Calculated properties

[DFT-r2SCAN] B1 Ca1 Ga1 O4 (Ccc2): modulus of elasticity in shear = 27 GPa, modulus of elasticity in tension = 74 GPa
[DFT-HSE06] Sc2SnS4 (Fd-3m): formation energy from the elements = -1.58 eV atom⁻¹
[r²SCAN with independent particles and HSEsol's gap, at long wavelengths] As4 Hg1 Si2 Zn1 (I-4), gap: own, wavelength: 1064, thickness: 500: n(0) (IPA) = 3.43, independent-particle birefringence Δn in the long-wavelength limit = 0.022
[r²SCAN, harmonic] In1 S2 Y3 (P6_3/mmc), element: In, at: M: r2SCAN-calculated lowest optical vibrational frequency at Γ (minus sign for imaginary modes) = 49 cm-1, frequency of the top phonon branch at Γ at the r2SCAN level, ignoring LO-TO splitting = 297 cm-1, r2SCAN frequency of the softest cell-doubling mode (imaginary shown as negative) = 16 cm-1, most negative vibrational frequency with the r2SCAN meta-GGA (0 if all frequencies are real) = 0 cm-1, maximum phonon frequency (r2SCAN) = 303 cm-1, ⟨ωph⟩ (r2SCAN) = 170 cm-1
[r²SCAN+U+rVV10] Be1 Co2 O4 (Fd-3m): formation energy from the elements = -1.73 eV atom⁻¹
[the Bethe-Salpeter equation (on r²SCAN's bands)] As4 O6 S6 (R-3m): BSE-calculated electron–hole binding energy of the lowest-lying spin-singlet exciton = 1.281 eV, energy difference ΔE between the first non-dark singlet state and the lowest singlet state = 700 meV, E(S1) − E(T1) = 342.9 meV
[r²SCAN+rVV10] Br2 Ni1 Pt1 S2 (R-3m) (remark: the magnetic order is undecided): largest atomic magnetic moment = 1.52 μB, saturation magnetization = 0.18 T, energy of the lowest non-ferromagnetic order relative to the ferromagnetic state = 0.0 meV per magnetic atom
[DFT-HSE06] Al4GeSiTe2 (I-42m), wavelength: 248: n(248 nm, HSE06) = 2.86, Δn at 248 nm (HSE06 bands) = 0.041
[DFT-r2SCAN] H6 Li1 Rh1 Sc1 (F-43m): modulus of elasticity in shear = 43 GPa, modulus of elasticity in tension = 108 GPa
[r²SCAN+U] Bi2 Na1 O6 Sb1 (Pa-3), (110) face: γ_surf = 1.03 J m-2
[DFT-r2SCAN] B1 Be2 N4 P1 (I-4), temperature: 300: κL along c at room temperature (r2SCAN-BTE) = 279.01 W/(m·K)
[DFT-r2SCAN] Al3 Cu1 Pd1 (Cmcm): modulus of elasticity in shear = 68 GPa, modulus of elasticity in tension = 173 GPa
[a constant relaxation time in r²SCAN with spin-orbit coupling] Fe2 Si1 Ti1 (Fm-3m), temperature: 600, doping: 21: thermoelectric power for 10²¹ electrons/cm³ at 600 K assuming a constant relaxation time = -246 uV/K, p-type Seebeck coefficient S (CRTA, p = 10²¹ cm⁻³, T = 600 K) = 113 uV/K
[HSE06, with r²SCAN's spin-orbit correction] Al1 O3 Y1 (P6_3cm), wavelength: 193, thickness: 2000, diameter: 50, bias: 3, gap: HSE06, bands: semilocal: theoretical photodiode Eg = 5.69 eV
[DFT-r2SCAN] K7 O24 Rb1 Ta8 (Pm-3m): net spin moment = 0.00 μB per atom
[r²SCAN+rVV10] Cs2 Ge1 Pb1 (C2): formation energy from the elements = -0.35 eV atom⁻¹
[AMSET (on r²SCAN's bands)] La2Mo3O12 (C2/c): μn (photodiode) = 1.4 cm²/(V s), hole mobility in the photodiode = 0.8 cm²/(V s)
[HSE06, on the structure from r²SCAN+U] Ra2BaNiO4 (P4/nmm): optical permittivity ε_opt = 3.99
[DFT-r2SCAN] K1 O6 Sb2 Ta1 (Pa-3): density = 5.48 g/cm3, atomization energy per atom = 5.21 eV atom⁻¹
[r²SCAN+rVV10] Cs1 P2 S6 Sb1 (P3), (0001) face: γ_surf = 0.23 J m-2
[DFT-HSE06] Ac1 Na1 S2 (R-3m): theoretical smallest direct gap = 3.96 eV, theoretical band gap including spin-orbit coupling = 3.59 eV
[DFT-r2SCAN] α-Al2O3: clamped-ion permittivity ε∞ computed with the r2SCAN functional = 3.06; vs lab value: electronic permittivity 3.1 (single crystal, 300 K)
[DFT-r2SCAN] Ba1 O3 Pt1 (P6_3cm): compression modulus = 78 GPa
[r²SCAN with independent particles and r²SCANh's gap, where absorption reaches 1 per μm] O6 Po1 Ti2 (Pbcn), gap: own, wavelength: 589, thickness: 500 (remark: by direct transitions alone, 0.13 eV above the indirect gap): E(α = 1 μm⁻¹) = 3.84 eV